We ran r²SCAN on a Zn atom (bonded to 4 O; 2.91 Å from the defect) at interstitial H (charge -1; as a hydroxyl; nearest metals Zn at 2.3 Å, Zn at 2.4 Å, Ga at 2.7 Å, Zn at 2.9 Å and Ga at 3.0 Å) in a-InGaZnO (In:Ga:Zn = 2:1:3) (remark: not checked against measurements; a learned potential made the glass; it may ionize in a larger cell; metals trap two of the electrons, and in HSE06 such forms are almost never as stable as charge +1; without the cell's charged background, about 0.2 eV higher per unit of positive charge; with the core hole its sign may differ) and found that its initial-state Zn 1s core-level shift (CLS) from the mean Zn binding energy in the defect-free film is -0.51 eV and its initial-state Zn 1s core-level binding energy shift relative to the same atom in the defect-free structure is -0.09 eV. We ran HSE06-D3(BJ)//r2SCAN+rVV10 on the etch step SF4(g) → F (on 1 Zn) + SF3 (on 1 S and 1 Zn) (SF4 breaking its S-F bond) on clean zincblende ZnS(110) (1.22 nm² surface cell) (remark: not checked against measurements) and found that its intrinsic barrier from the adsorbed state is 1.48 eV, its relative energy of the transition state, with the separated reactants as zero is 0.87 eV, its reverse barrier is 0.85 eV and its overall activation energy, taken as the largest climb from any state to a later one is 1.48 eV. When the band of the Si-C stretch of CH3 bonded to Si (the lower in wavenumber of 2 such; one mode per cell) at the reacting site after the step N-H* + SiMe2(NMe2)2 → N-SiMe(NMe2)2* + CH4 on β-Si3N4(0001) with 6.0 NH2/nm² and 6.0 NH/nm² (cell area 1.5 nm²) is calculated with r2SCAN+rVV10 (remark: not checked against measurements; the product may have lower forms), the infrared intensity I_⊥ (per cell, field perpendicular to the surface plane) is 4.5 km/mol. When the reaction Si-O + H2S → Si-SH + H-O of one molecule with one Si-O bond in amorphous SiOCN network in which 11% of the atoms are hydrogen (simulation cell Si40O40N18C10H14) (lowest among the bonds of this kind examined) is calculated with rev-vdW-DF2 on r2SCAN+rVV10 geometries (remark: the same calculation in r2SCAN+rVV10 missed its lab check on reaction energies; the glass is a bond-switching model), the E(product) − E(empty glass) − E(free molecule) is 0.02 eV. We ran HSE06 on r2SCAN geometries (VASP) on Ti on B's site at the coherent twin boundary on (111) in BAs [F-43m] (a rotation twin, charge +1) (remark: not checked against measurements; uncertain by about 0.005 eV from the potential step across the fault) and found that its dopant segregation energy at the site closest to the fault plane, taken from the side of the polar fault with the lower dopant energy, negative values meaning segregation is favored is 0.146 eV and its dopant segregation energy at the most favorable site near the fault, taken from the side of the polar fault with the lower dopant energy, negative values meaning segregation is favored is -0.273 eV. When the gas-phase protolysis Hf(N(CH3)2)4 + (CH3)3CNH2 → Hf((CH3)3CNH)(N(CH3)2)3 + HN(CH3)2 is calculated with ωB97X-D3(BJ), the molar reaction entropy Δ_rS at T = 298 K and p = 1 bar is -7.2 J/(mol K) and the reaction zero-point energy change ΔE_ZPE is 1.6 kJ/mol. We ran r2SCAN on HSE06 geometries on a tin–copper defect pair (Sn_Hf–Cu_i) in baddeleyite-type hafnium oxide (charge 0, spin 1/2, about C1 symmetry, nucleus: O with 1 Sn at 2.15 Å and 3 Hf at 2.15 to 2.23 Å, 2.15 Å from the atom with the most spin) (remark: this charge is never the stable one) and found that its eQV_zz/h at the ¹⁷O nucleus is -1.61 MHz and its integrated spin magnetization in the atom's Voronoi volume is 0.053 electrons. We ran HSE06 on r2SCAN geometries on a Ga atom (bonded to 5 O at 1.83 to 2.17 Å) (the higher in coupling of 2 such) in a-InGaZnO (In:Ga:Zn = 1:4:1) (pristine, quenched model 7) (remark: such values missed their lab check; a learned potential made the glass) and found that its gallium-71 quadrupolar coupling C_Q is 22.2 MHz. We ran LAK on r2SCAN geometries on Al-doped diamond (Fd-3m) with [Al] = 2.8×10²¹ cm⁻³ (1.56 at.% on C sites) (periodic dopants in the neutral charge state, lattice vectors of the r2SCAN-relaxed undoped host, spin-orbit effects omitted) (remark: not checked against measurements; its carriers are neither clearly free nor bound) and found that its total magnetic moment per dopant is 0.28 μB, its atom-resolved magnetic moment M(Al) is 0.03 μB and its magnetic moment on the atoms neighboring Al is 0.09 μB. When SiHCl3* scission to SiHCl2* + Cl* on Si-terminated CoSi2 (111) precovered by 9.0 Cl nm⁻² (surface cell area 1.12 nm²) is calculated with r2SCAN+rVV10//rev-vdW-DF2 (remark: the same calculation in rev-vdW-DF2 missed its lab check on clean surfaces' barriers; the surface itself rearranges; the layer rearranges into a higher form than its reference, and a lower one may exist; the barrier may be too high, as the path starts above the reactants' lowest state; the saddle has no imaginary mode on a rigid slab; may include a further rebuilding of the surface; the saddle is mainly another motion than the bond's breaking), the reverse reaction barrier with respect to separately adsorbed products is 1.79 eV. When the reaction CO* → C* + O* on Ni-terminated δ-Ni2Si(100) (axes b < a < c) precovered with 5.7 CO per nm² (1.05 nm² cell) is calculated with optB88-vdW//rev-vdW-DF2 (remark: the same calculation in rev-vdW-DF2 missed its lab check on clean surfaces' barriers), the forward barrier E_a,fwd, referenced to the adsorbed reactant is 2.15 eV, the reverse reaction barrier with respect to separately adsorbed products is 0.65 eV, the transition-state energy referenced to the vapour-phase reactant is 0.66 eV and the E_TS(covered) − E_TS(clean), both relative to the gas phase is 0.22 eV. When a freestanding (100)-oriented ZrO2 thin film 6 cation layers thick, cut from the ferroelectric orthorhombic Pca2_1 phase (polar axis along c, 4 H2O adsorbed on each surface per 26 Å² cell) is calculated with HSE06 on r2SCAN+rVV10 geometries (remark: the same calculation in r2SCAN+rVV10 missed its lab check; the bare film is only metastable), the total-energy change on adsorption per H2O added to the pristine slab (negative if stabilizing) is -0.826 eV. When a-SiO2 (low density) containing one interstitial Rh atom (electron chemical potential at midgap) is calculated with DD-PBE0 on r2SCAN geometries (remark: not checked against measurements; the glass is a bond-switching model), the minimum-energy charge state q is 1 e. When Se-site-doped 2H-WSe2 (P63/mmc) with an atomic ratio Br/(Se + Br) of 2.08% (6.7×10²⁰ cm⁻³) (periodically doped bulk layered solid, neutral dopants, cell held at the pristine r2SCAN+rVV10 size and shape, no spin-orbit interaction) is calculated with r2SCAN on r2SCAN+rVV10 geometries (remark: the same calculation in HSE06 missed its lab check; the sampled k-points may miss some valleys), the optical effective mass of the undoped host with the same number of electrons added in a jellium background is 0.571 m_0 and the Drude plasma frequency of the pristine host with the same electron concentration and a uniform compensating background is 1.27 eV. When Ge (Fd-3m) doped with 1.56 at.% substitutional V (6.8×10²⁰ cm⁻³) (periodic arrangement of neutral dopant atoms, undoped bulk r2SCAN cell dimensions, without spin-orbit coupling, E_CBM evaluated at L) is calculated with LAK on r2SCAN geometries (remark: not checked against measurements), the mean energy of the majority-spin V d level in the valence band relative to the VBM is -0.73 eV, the bottom of the majority-spin V d level in the valence band (above the valence band edge) is -1.16 eV, the vanadium d band top in the valence band, majority spin, above the valence band edge is -0.54 eV, the V d level filling (majority spin, valence band) is 100 % and the share on V of the majority-spin V d level in the valence band is 53 %. We ran PBEsol on the band of the O-C stretch of CH2 bonded to O and Ru (mixed with the wag of CH2 bonded to O and Ru; one mode per cell) at the reacting site after the step OMe* → H2C=O* + H* (earlier: OMe is adsorbed alone) on Ru(0001) with no preadsorbed species (cell area 1.0 nm²) (remark: the product may have lower forms) and found that its mean length of the bonds involved in the stretch is 1.399 angstrom. We ran r²SCAN on InGaZnO4 (R3m) doped with tungsten to 7.7×10²⁰ atoms/cm³ (6.25% of the zinc sites) (Ga and Zn in separate layers, periodic neutral dopants, undoped r2SCAN lattice, site symmetry 3m, no SOC) (remark: the same calculation in HSE06 missed its lab check) and found that its calculated shift in band-gap energy when the undoped host is given as many electrons, balanced by a uniform positive background charge is 0.000 eV, its optical gap widening in a charged cell of the undoped host with as many extra electrons and a uniform positive background is 1.447 eV, its optical effective mass of the undoped host with the same number of electrons added in a jellium background is 0.497 m_0 and its Drude plasma frequency of the pristine host with the same electron concentration and a uniform compensating background is 2.06 eV. We ran r²SCAN on wurtzite AlN with Be on 16.7% of the cation sites and Zr on 16.7% of the cation sites (stress-free, one quasi-random Al32Be8Zr8N48 cell, lowest unconstrained path found for polarization reversal in 48 formula units) (remark: not checked against measurements) and found that its polarization reversal barrier is 38.4 meV per formula unit. When an O atom (neighbours Zn at 2.04 Å (which has 4 O), Zn at 2.05 Å (3 O), In at 2.06 Å (6 O), In at 2.13 Å (6 O); 3.56 Å from the defect) at an O vacancy holding one H (charge -1; as H on metal; the missing O was bonded to 1 In, 1 Ga and 1 Zn; nearest metals In at 1.9 Å, Ga at 2.0 Å, Zn at 2.4 Å, In at 2.5 Å and Ga at 3.0 Å) in amorphous In-Ga-Zn oxide (In:Ga:Zn = 3:2:1) is calculated with LAK on r2SCAN geometries (remark: such values missed their lab check; a learned potential made the glass; it may ionize in a larger cell; metals trap two of the electrons, and in HSE06 such forms are almost never as stable as charge +1; includes a lasting rearrangement of the glass), the electric quadrupole coupling constant C_Q of the O-17 nucleus is 3.19 MHz and the asymmetry parameter η of the electric field gradient tensor is 0.75. When an O atom (of a hydroxyl; neighbours In at 2.15 Å (which has 5 O), In at 2.38 Å (4 O); H at 0.968 Å; 0.97 Å from the defect) at interstitial H (charge -1; as a hydroxyl; nearest metals In at 2.8 Å, In at 2.8 Å, In at 3.0 Å, In at 3.0 Å and In at 3.2 Å) in a-In-Ga-O (cation ratio In:Ga = 2:1) is calculated with r2SCAN ΔSCF (remark: a learned potential made the glass; metals trap two of the electrons, and in HSE06 such forms are almost never as stable as charge +1; includes a lasting rearrangement of the glass; without the cell's charged background, about 0.2 eV higher per unit of positive charge), the O 1s XPS binding energy shift vs. the mean over O atoms in the defect-free film is 0.54 eV. When an O atom (bonded to 1 In, 1 Ga and 2 Zn; 3.24 Å from the defect) at interstitial H (charge -1; as H on metal; nearest metals In at 1.8 Å, Zn at 1.9 Å, Ga at 2.7 Å, Zn at 2.8 Å and In at 3.6 Å) in a-InGaZnO (In:Ga:Zn = 2:1:2) is calculated with r²SCAN (remark: such values missed their lab check; a learned potential made the glass; usually not the lowest form at this charge; includes a lasting rearrangement of the glass), the electric quadrupole coupling constant C_Q of the O-17 nucleus is -3.92 MHz and the asymmetry parameter η of the electric field gradient tensor is 0.44. We ran rev-vdW-DF2 on Cl_1 on clean GaN(10-10) (remark: not checked against measurements) and found that its energy change on adsorbing an isolated atom on the surface (negative if bound) is -2.648 eV. When a Zn atom (bonded to 5 O; 2.69 Å from the defect) at interstitial H (charge -1; as H on metal; nearest metals Zn at 1.6 Å, In at 1.9 Å, Zn at 2.7 Å, Zn at 3.0 Å and Zn at 3.1 Å) in amorphous In-Zn oxide (In:Zn = 1:3) is calculated with HSE06 on r2SCAN geometries (remark: such values missed their lab check; a learned potential made the glass; usually not the lowest form at this charge), the ⁶⁷Zn NQCC (C_Q) is -17.5 MHz. We ran r2SCAN-D4//ωB97X-D3(BJ) on the gas-phase abstraction pathway from TiCl4 + GeH3 to TiCl3 + GeH3Cl (remark: the same calculation in ωB97M-V missed its lab check on transition metals' reaction enthalpies) and found that its 298 K reaction enthalpy is -1.2 kJ/mol. We ran PBEsol ΔSCF on HSE06 geometries on an O atom (bonded to 2 Si at 1.57 to 1.68 Å with an angle of 132°; 2.9 Å from the defect's centre; 3.2 Å into the amorphous SiO2 from the interface at the Ga face (0001) of GaN) at an O vacancy (charge +2; 0.7 Å into the amorphous SiO2 from the interface at the Ga face (0001) of GaN) in a stack of SiO2 on polar-face GaN (remark: atoms' shifts narrowly missed their lab check; one small model of the interface) and found that its O 1s BE shift vs. the same atom without the defect is 2.00 eV, its ΔE_B^initial(O 1s) vs. the same atom without the defect is 2.14 eV and its core-hole screening contribution to the O 1s shift with respect to the same atom in the absence of the defect is -0.14 eV. When an O atom (bonded to 3 Ga at 1.83 to 1.93 Å) in amorphous In-Ga oxide (In:Ga = 1:5) (defect-free, quenched sample 6) is calculated with r²SCAN (remark: such values missed their lab check; a learned potential made the glass), the electric quadrupole coupling constant C_Q of the O-17 nucleus is 5.21 MHz and the asymmetry parameter η of the electric field gradient tensor is 0.17. We ran RPBE on rescaled r2SCAN geometries on Br bound to a monovacancy in palladium (Pd) [Fm-3m, No. 225] (equilibrated vacancies, P_HBr = P_H2 = 1 bar, provided no compound phase forms) (remark: not checked against measurements; run without spin, though r2SCAN would give the crystal moments) and found that its common logarithm of the equilibrium Br-to-host atom ratio in solid solution at 100 °C is -30.0, its common logarithm of the equilibrium Br-to-host atom ratio in solid solution at 400 °C is -18.3 and its common logarithm of the equilibrium Br-to-host atom ratio in solid solution at 800 °C is -12.8. We ran r2SCAN+rVV10 on rev-vdW-DF2 geometries on an ordered monolayer of the phosphonic acid C6H2F5O3P (R-PO(OH)2 → RPO3H* + ½ H2, R = pentafluorophenyl) on bare RuAl(110) (3.99 molecules per nm², 2 per cell) (remark: this kind of calculation missed its lab check; r2SCAN+rVV10's magnetism here may be an artefact; such changes were mostly too negative) and found that its work function shift relative to the uncoated surface is -0.49 eV. When a freestanding 0.83 nm (10-10) film of Al3Ir [P6_3/mmc, No. 194] (7 atomic layers, Al-terminated on both sides, T = 300 K, transport along [0001]) is calculated with PBEsol on rescaled r2SCAN geometries (remark: not checked against measurements), the ballistic Landauer conductance per width is 1.80 G₀/nm, the ballistic conductance per unit cross-sectional area is 0.168 ×10¹⁵ S/m², the ballistic G/A as a fraction of the bulk value is 0.427 and the σ/σ_bulk (same constant τ) is 0.260. We ran HSE06 on a Si dangling bond (backed by two O and one Si) with Al in place of the Si near the interface of SiO2 on Si(110) (at a depth of 1.4 Å in amorphous SiO2 from interface 1) (remark: one site in one model; shallow levels aren't counted) and found that its Fermi-level-independent charge state within the band gap of Si is 0.00 e. We ran HSE06 on r2SCAN geometries on a Ga atom (bonded to 4 O at 1.81 to 1.88 Å) (the 2nd highest in coupling of 3 such) in a-Ga-Zn-O (cation ratio Ga:Zn = 5:1) (pristine, quenched model 5) (remark: such values missed their lab check; a learned potential made the glass) and found that its gallium-71 quadrupolar coupling C_Q is 17.4 MHz. When SiH2CH3 adsorbed on Si-terminated Mo3Si(110) precovered with 17.7 Mo per nm² (surface cell area 1.35 nm²) is calculated with rev-vdW-DF2 (remark: this method missed its lab check on clean surfaces; an adsorbed state may be short-lived), the formation energy relative to CH4(g), SiH4(g) and H2(g) is -1.67 eV and the adsorption energy penalty vs. the clean surface (positive = weaker binding) is -0.59 eV.